Q: What does r2SCAN+rVV10 give for bis(ethylcyclopentadienyl)ruthenium adsorbed on a full inhibitor layer of 1-octanethiol (bound by OctSH → C8H17S* + ½ H2; 5.6 per nm²), less one molecule per cell, on clean (100) surface of TiN (in-plane cell area 1.78 nm²) (remark: the reference layer relaxed to a lower form)?
A: The shortest C–H distance between the molecule and an inhibitor (C in the molecule, H in the inhibitor) is 2.55 angstrom, the precursor Ru height relative to the top of the undisturbed layer (highest heavy atom) is 2.5 angstrom and the Bader charge of the adsorbate is 0.01 e.

Task: estimate the r2SCAN+rVV10 result for bis(tert-butylimido)bis(dimethylamido)molybdenum adsorbed on a full inhibitor layer of butanethiol (bound by BuSH → C4H9S* + ½ H2; 6.1 per nm²), less one molecule per cell, on bare (110) face of tungsten (in-plane cell area 1.48 nm²) (remark: the reference layer relaxed to a lower form).
Answer: shortest C–H distance between the molecule and an inhibitor (C in the molecule, H in the inhibitor) 2.71 angstrom, precursor Mo height relative to the top of the undisturbed layer (highest heavy atom) 3.7 angstrom and Bader charge of the adsorbate 0.01 e

Task: estimate the r2SCAN+rVV10 result for Co(CO)3(NO) adsorbed on a full inhibitor layer of aniline (bound by aniline → C6H6N* + ½ H2; 5.4 per nm²), less one molecule per cell, on bare (111) face of copper (in-plane cell area 1.48 nm²).
Answer: shortest C–H distance between the molecule and an inhibitor (C in the molecule, H in the inhibitor) 2.73 angstrom, precursor Co height relative to the top of the undisturbed layer (highest heavy atom) 3.8 angstrom and Bader charge of the adsorbate -0.01 e

Task: estimate the r2SCAN+rVV10 result for bis(ethylcyclopentadienyl)ruthenium adsorbed on a full inhibitor layer of aniline (bound by aniline + OH* → C6H6N* + H2O; 2.7 per nm²), less one molecule per cell, on amorphous MoO$_3$ with 4.1 × 10¹⁴ OH/cm² (model of Mo native oxide) (in-plane cell area 1.46 nm²) (remark: one patch of a glass that a learned potential made).
Answer: shortest C–H distance between the molecule and an inhibitor (C in the molecule, H in the inhibitor) 2.44 angstrom, precursor Ru height relative to the top of the undisturbed layer (highest heavy atom) -1.0 angstrom and Bader charge of the adsorbate 0.09 e

Task: estimate the r2SCAN+rVV10 result for bis(cyclopentadienyl)cobalt adsorbed on a full inhibitor layer of acetic acid (bound by AcOH → C2H3O2* + ½ H2; 6.8 per nm²) on bare (0001) face of cobalt (in-plane cell area 1.47 nm²).
Answer: shortest C–H distance between the molecule and an inhibitor (C in the molecule, H in the inhibitor) 2.86 angstrom, precursor Co height relative to the top of the undisturbed layer (highest heavy atom) 4.5 angstrom and Bader charge of the adsorbate 0.02 e